CCSD(T)//ωB97X-D3(BJ) run on the gas-phase dissociative electron attachment e⁻ + WCl5(OH) → WCl4(OH)⁻ + Cl (remark: not checked against measurements; a large triples correction) finished: thermochemical threshold energy at 0 K = -1.14 eV
CCSD(T)//ωB97X-D3(BJ) run on the gas-phase dissociative ionization e⁻ + Ta(NMe2)2 → Ta(NMe2)⁺ + NMe2 + 2 e⁻ (remark: not checked against measurements; a ground state's spin is unsure) finished: thermochemical threshold energy at 0 K = 10.66 eV
CCSD(T)//ωB97X-D3(BJ) run on gas-phase ion-pair formation e⁻ + Ir(CO)(PMe3) → Ir(CO)⁻ + PMe3⁺ + e⁻ (remark: not checked against measurements; includes a large, rough spin-orbit shift) finished: thermochemical threshold energy at 0 K = 8.75 eV
r2SCAN-D4//ωB97X-D3(BJ) run on gas-phase dissociative electron attachment e⁻ + SeMe(tBu) → SeMe + tBu⁻ (remark: not checked against measurements) finished: thermochemical threshold energy at 0 K = 2.44 eV
r2SCAN-D4//ωB97X-D3(BJ) run on gas-phase dissociative electron attachment e⁻ + Sc(NHMe)3 → Sc(NHMe)2 + NHMe⁻ (remark: not checked against measurements) finished: thermochemical threshold energy at 0 K = 3.55 eV
CCSD(T)//ωB97X-D3(BJ) run on gas-phase dissociative electron attachment e⁻ + B(CH2tBu)Cl2 → B(CH2tBu)Cl + Cl⁻ (remark: not checked against measurements) finished: thermochemical threshold energy at 0 K = 1.59 eV
r2SCAN-D4//ωB97X-D3(BJ) run on gas-phase dissociative electron attachment e⁻ + ZrH(iPr)3 → Zr(iPr)3⁻ (rearranged) + H (remark: not checked against measurements) finished: thermochemical threshold energy at 0 K = 2.83 eV
PBE0-D3(BJ)//ωB97X-D3(BJ) run on gas-phase ion-pair formation e⁻ + W(vtms)(CO)4 → W(CO)4⁻ + SiMe3(vinyl)⁺ + e⁻, vtms: vinyltrimethylsilane (remark: not checked against measurements) finished: thermochemical threshold energy at 0 K = 8.97 eV
CCSD(T)//ωB97X-D3(BJ) run on gas-phase dissociative electron attachment e⁻ + ZrCpF2 → ZrCpF⁻ + F (remark: not checked against measurements; a ground state's spin is unsure) finished: thermochemical threshold energy at 0 K = 6.16 eV
B2GP-PLYP-D3(BJ)//ωB97X-D3(BJ) run on gas-phase dissociative ionization e⁻ + Mo(NtBu)(NMe2) → Mo(NtBu) + NMe2⁺ (rearranged) + 2 e⁻ (remark: not checked against measurements; a ground state's spin is unsure; spin-contaminated) finished: thermochemical threshold energy at 0 K = 9.40 eV
CCSD(T)//ωB97X-D3(BJ) run on gas-phase ion-pair formation e⁻ + GeH3(NHtBu) → GeH2(NHtBu)⁺ + H⁻ + e⁻ (remark: not checked against measurements) finished: thermochemical threshold energy at 0 K = 9.04 eV
ωB97M-V//ωB97X-D3(BJ) run on gas-phase dissociative electron attachment e⁻ + AsMe2(NHtBu) → AsMe(NHtBu) + CH3⁻ (remark: not checked against measurements) finished: thermochemical threshold energy at 0 K = 2.56 eV